1. the gas-phase ligand exchange Cu(P(CH3)3)Cp + AlH3 → CuH(P(CH3)3) + AlH2Cp: ωB97X-D3(BJ) Cu-H distance (new bond in the first product) 1.54 Å, Cu-H Mayer bond order (new bond in the first product) 0.95, Hirshfeld charge on the Cu in the first product 0.06 e, Al-C distance (new bond in the second product) 2.23 Å, Al-C Mayer bond order (new bond in the second product) 1.88, Hirshfeld charge on the Al in the second product 0.40 e
2. a-InGaZnO (In:Ga:Zn = 1:1:2), O atom (bonded to 2 Ga and 1 Zn; 3.85 Å from the defect) at an O vacancy holding one H (charge -1; as H on metal; the missing O was bonded to 2 In and 2 Zn; nearest metals In at 1.7 Å, Zn at 1.9 Å, Zn at 2.0 Å, Zn at 2.6 Å and Zn at 3.3 Å): HSE06 on r2SCAN geometries (remark: such values missed their lab check; a learned potential made the glass; it may ionize in a larger cell; metals trap two of the electrons, and in HSE06 such forms are almost never as stable as charge +1; includes a lasting rearrangement of the glass) quadrupole coupling C_Q of ¹⁷O -4.44 MHz
3. the gas-phase ion-pair formation e⁻ + PdOF → PdO⁺ + F⁻ + e⁻: CCSD(T)//ωB97X-D3(BJ) (remark: not checked against measurements) thermochemical threshold energy at 0 K 9.37 eV
4. alpha-quartz SiO2, As substituting for Si (AsSi), total spin moment of 0 μB in the +1 charge state and 1 μB in the 0 charge state: r2SCAN meta-GGA (remark: one charge is never the lowest (negative U)) mass-weighted displacement ΔQ between the charge states (+1/0) 5.16 amu^½ Å, largest displacement of an atom between the charge states (+1/0) 0.56 Å
5. Al_4 adsorbed on 4H-SiC(0001) precovered with 1 ML of H (one atop each topmost Si), unreacted with the surface: r2SCAN+rVV10 (remark: this method missed its lab check; a larger cell may hold a lower, longer shape) energy of the heaped or upright form less the flat-lying form 0.12 eV
6. β-Si3N4(0001) with mixed NH2 (6.0 per nm²) and NH (6.0 per nm²) termination, reaction N-H* + Si2H6 → N-SiH3* + SiH4 (first ligand exchange), 1.50 nm² supercell: transition-state theory on rev-vdW-DF2//r2SCAN+rVV10 (remark: r2SCAN+rVV10 missed its lab check on barriers) log10 of the rate of crossing the barrier in s⁻¹ (from the gas at 1 Torr, per free site, 100 °C) -11.6, log10 of the rate of crossing the barrier in s⁻¹ (from the gas at 1 Torr, per free site, 200 °C) -8.8, log10 of the rate of crossing the barrier in s⁻¹ (from the gas at 1 Torr, per free site, 300 °C) -6.9, log10 of the rate of crossing the barrier in s⁻¹ (from the gas at 1 Torr, per free site, 400 °C) -5.6, log10 of the rate constant of crossing the barrier in s⁻¹ (from the adsorbed state, 100 °C) -3.4, log10 of the rate constant of crossing the barrier in s⁻¹ (from the adsorbed state, 200 °C) -0.1
7. clean Si(100)-p(2×2) with buckled dimers, C atom (in C3H8N; bonded to 3 H and C) of the adsorbed product of the step Hf(NEtMe)4 → Hf(NEtMe)3* + NEtMe*, coverage = 0.85/nm2: r2SCAN ΔSCF on r2SCAN+rVV10 geometries (remark: not checked against measurements; the product may have lower forms) core-level C 1s binding-energy shift (relative to C bonded to 3 H and C in gaseous Hf(NEtMe)4) -0.23 eV, initial-state part of the C 1s shift (relative to C bonded to 3 H and C in gaseous Hf(NEtMe)4) 1.27 eV, final-state (screening) part of the C 1s shift (relative to C bonded to 3 H and C in gaseous Hf(NEtMe)4) -1.50 eV
8. m-HfO2, Sr–H defect pair (Sr_Hf–H_i), total spin moment of 1 μB in the -2 charge state and 0 μB in the -3 charge state: DD-r2SCAN (remark: one charge is never the lowest (negative U); the pair isn't bound at some charges; one vibration describes it poorly; such barriers missed their lab check, and real ones can be far lower) classical capture barrier from the configuration-coordinate curves (electron capture at charge -2) 0.16 eV, Marcus capture barrier (electron capture at charge -2) 0.20 eV
9. R-stacked bilayer MoSe2 sliding from the AbA BcB to the AbA CaC configuration, at 8 GPa vertical pressure, sites listed from the bottom up, capitals for anions: rev-vdW-DF2 (remark: not checked against measurements) lattice constant (fixed at the lone layer's) 3.294 Å, change in the electrostatic potential step (vacuum above minus below) 249.7 mV, switchable 2D polarization (half the magnitude of the change in the vertical dipole per area) 1.105 pC/m, 2D elastic constant C11 of one layer 115.6 N/m, 2D elastic constant C12 of one layer 25.0 N/m
10. atomic neon (one atom) on a freestanding monolayer h-BN nanosheet with a single N-site vacancy, the relaxed defect's two sides differ, and one is called the upper: r2SCAN+rVV10 zero-point correction to the energy relative to the free gas (at the transition state for passing through) 0.060 eV
11. free-standing (001) slab of polar orthorhombic (Pca21) ZrO2 with 6 cation layers, polar axis [001], adsorbed F⁻ on the + face and O → F on the − face, 2 each per 27 Å², faces named by the polarization before relaxation: PBEsol on r2SCAN+rVV10 geometries (remark: not checked against measurements; the film left that phase as it relaxed, and what it became depends on the search; rough, as the bare film leaves this phase) energy change from the bare film (per pair of charges put on the faces, taking up HF and giving off H2O, negative if favorable) -2.947 eV
12. F interstitial in amorphous InGaZnO4 (cooling rate 3 K/ps), fluoride site in the -1 state, F–cation distances 1.93 Å (Ga), 2.12 Å (Zn), 2.23 Å (Zn), E_F at the CB edge, vs. ½F2: r2SCAN meta-GGA (remark: a learned potential made the glass; not checked against measurements; one site in one model) formation energy (charge -1) -2.87 eV
13. L12 Zr3Al, monocrystalline with (110) top facet, current flow in the plane of that facet and normal to [001], zero surface specularity: r2SCAN + a Boltzmann size-effect model (remark: not checked against measurements; its bulk resistivity comes from a calculation that missed its lab check) thin-film resistivity at 295 K (5 nm thick) 48.4 μΩ cm, thin-film resistivity at 295 K (10 nm thick) 41.9 μΩ cm, thin-film resistivity at 295 K (20 nm thick) 38.7 μΩ cm
14. Mg4 P6 Rh7 (space group Im-3m), r²SCAN geometry: PBEsol + Boltzmann transport with a constant relaxation time (remark: the same calculation in r2SCAN missed its lab check on Hall coefficients for a constant mean free path) ordinary weak-field Hall coefficient at 295 K (negative if electron-like) 10.9 ×10⁻¹⁰ m³/C
15. clean (111) facet of Cu, reaction Ru(EtCp)2 → Ru(EtCp)* + EtCp* (Ru(EtCp)2 = bis(ethylcyclopentadienyl)ruthenium) at a full inhibitor layer of hexanethiol (bound by HexSH → C6H13S* + ½ H2; 6.1 per nm²), less one molecule per cell,, surface cell area 1.48 nm²: rev-vdW-DF2//r2SCAN+rVV10 (remark: not checked against measurements; from a constrained structure, not a true saddle; the inhibitors move aside, over an unknown barrier) transition-state energy (relative to the separated reactants) 5.97 eV, activation barrier (from the adsorbed state) 6.51 eV, shift of the transition-state energy by the inhibitor (inhibited less uninhibited surface, each at its best site) 5.87 eV
16. excess Ru atom in non-crystalline Ru72B28, largest interstitial voids as initial sites, relaxed, arithmetic mean over sites: PBEsol on r2SCAN geometries (remark: not checked against measurements; a learned potential made the glass; other atoms move most in some hops; a lower path may be missing) solution energy at the easiest hop's saddle (against bulk Ru) 2.65 eV